Computed values

monoclinic RhAg8Ge8Si7P24 (Cm, #8) was studied in r2SCAN meta-GGA, where its volume equals 20.1 Å³/atom. Within r2SCAN meta-GGA, L10 FeNi is found to have an elongation of the equilibrium shape of 1.03, a flatness of the equilibrium shape of 1, a share of the equilibrium shape on its main form of face of 40 %, a mean surface energy of the equilibrium shape of 2.49 J/m², a formation energy of a 5 nm particle of 0.112 eV per atom and a sphericity of the equilibrium shape of 0.96. Within r2SCAN meta-GGA, tetragonal HgCdO2 (I-42d, #122) is found to have a density of 8.42 g/cm³, an energy above competing phases of 159 meV/atom, a cohesive energy of 2.50 eV/atom and a states at Fermi level of 0.02 per eV per atom. A V_O^× center in orthorhombic magnesium manganese silicate (MgMnSiO4) (Pnma, #62) was studied in r2SCAN+U, where its change of the net moment by a vacancy equals 0.00 μB. Within HSE06 hybrid DFT, trigonal Li2CaO2 (P-3m1, #164) is found to have a volume of 10.4 Å³/atom. The (211) surface of Ti2MnOs (Fm-3m) was studied in r2SCAN meta-GGA, where its surface energy equals 2.61 J/m2. Within HSE06 hybrid DFT, tetragonal Ag2ZnSiTe4 (I-4, #82) is found to have a theoretical band gap of 1.56 eV. Interstitial Te in Ti8GaC4 (I4/m) was studied in r2SCAN meta-GGA (remark: with one Ga atom pushed out of its site), where its volume that one added Te atom takes up equals 26.2 Å³.